We ran HSE06 on RbK2Cu3P2 (R-3m) and found that its calculated density is 3.534 g/cm3, its average nearest-neighbor distance is 2.704 Å, its a-axis lattice constant is 5.801 Å, its unit cell dimension c is 20.13 Å and its average P-site bond length (3 nearest neighbors) is 2.253 Å.